First-principles data

Within r²SCAN+rVV10, an inhibitor layer of butanethiol (bound by BuSH → C4H9* + S* + ½ H2) on clean W(110) surface (in-plane cell area 1.48 nm², areal density of 0.7 molecules/nm²) (remark: the first product reacted further; this form may be reached only by further steps) is found to have a ⟨d(C–W)⟩ for bonds to the surface of 2.42 Å, an average total Bader charge of the largest chemisorbed fragment of a molecule of -0.52 e and a change in surface dipole moment per simulation cell from the uninhibited surface (positive when its positive end faces outward) of 0.50 e Å.